Simulation summary

We ran LDA on r2SCAN+rVV10 geometries on an m-ZrO2 (001) slab in vacuum (P21/c, 6 cation layers) (2×1 cell, bare, 1 Ba_Zr + 1 V_O per 54 Å² cell, dopants in the second cation layer) (remark: not checked against measurements; includes a lasting rearrangement of the host) and found that its solution energy per barium atom from rock-salt BaO, releasing monoclinic ZrO2 is 0.316 eV per Ba and its doping-induced change in the vacuum level difference (dopant-side surface minus opposite surface) is -0.46 eV.